DFT results

| compound | system | theory | remark | segregation energy from the eighth atomic layer to the second atomic layer (negative if favourable) [eV] | E$_{seg}$, L8 → L3 (negative if favorable) [eV] |
|---|---|---|---|---|---|
| H-covered Ge(111) | neutral Te atom on Ge's site, 1.25 nm² cell | HSE06-D3(BJ)//r2SCAN+rVV10 | r2SCAN+rVV10 missed its lab check; includes a rearrangement of the surface | -0.99 | -0.88 |